First-principles data

We ran r2SCAN+rVV10 on a free-standing (011) film of 6 cation layers cut from polar orthorhombic (Pca21) ZrO2 (polar axis c, with 1 × (F⁻ added on the positive face and O replaced by F on the negative face) per 38 Å² cell) (remark: not checked against measurements; the k-mesh can miss a band edge) and found that its electron affinity of the P+ face measured from the bulk EC is 4.08 eV and its Eea relative to the bulk conduction-band edge (negatively polarised face) is 2.22 eV.